Calculated properties

1. K3BAs2 (C2/c): r2SCAN+rVV10 heat of formation -0.50 eV per atom
2. Dy3Au3Sb4 (I-43d): r2SCAN meta-GGA minimum Au–Sb interatomic distance 2.78 Å, minimum Dy–Au interatomic distance 3.02 Å
3. Zr2Zn2Al (Cmmm): r2SCAN meta-GGA mean atomic volume 17.8 Å3/atom
4. AlVWO6 (P-31c): r2SCAN+U electron DOS effective mass 5.1 mₑ, conduction-band effective DOS at 300 K 2.9e+20 per cm³, separation between the lowest conduction band and the next one of the same spin 0.53 eV, mh* 4.6 mₑ, density-of-states mass md* for holes 9.0 mₑ, effective density of states in the valence band at 300 K 6.8e+20 per cm³
5. Bi2Mo3O12 (C2/c): r2SCAN meta-GGA theoretical minimum direct band gap 3.00 eV, theoretical band gap including spin-orbit coupling 2.70 eV [experiment: Bi2Mo3O12 (P21/c): band gap = 2.88 eV]
6. RbBaAg2Te4 (I4mm): r2SCAN+rVV10 N_4d(EF) of Ag in states/(eV·Ag atom) 0.11, N_5d(EF) of Ba in states/(eV·Ba atom) 0.047, N_5s(EF) of Te in states/(eV·Te atom) 0.010, N_5p(EF) of Te in states/(eV·Te atom) 0.40
7. Tl3PaI2Cl6 (C2/m): r2SCAN+rVV10 heat of formation -1.49 eV per atom
8. Na3Li2SbO5 (C2/m): HSE06 hybrid DFT theoretical band gap Eg 4.02 eV
9. SrRh2Sb2 (P4/nmm): r2SCAN meta-GGA d(log moment)/d(log volume) 1.69, bulk modulus 102 GPa
10. YIrGa4 (Pmma): r2SCAN meta-GGA interband contribution to ε2 at 3 eV 18, interband contribution to ε2 at 5 eV 11
11. CoAgZn2 (P4/mmm): r2SCAN meta-GGA ρλ along the worst axis 23.0 ×10⁻¹⁶ Ω m²
12. VCrRh (P4/nmm): r2SCAN meta-GGA reflectance (λ = 450 nm) 60 %, reflectance (λ = 550 nm) 60 %, reflectance (λ = 633 nm) 61 %, reflectance (λ = 650 nm) 61 %